Simulation summary

| Crystal | Symmetry | System | Functional | γ$_{surf}$ [J/m^2] |
|---|---|---|---|---|
| tetragonal aluminum germanide (Al$_{8}$Ge) | No. 139 | (100) surface | DFT (r2SCAN) | 0.91 |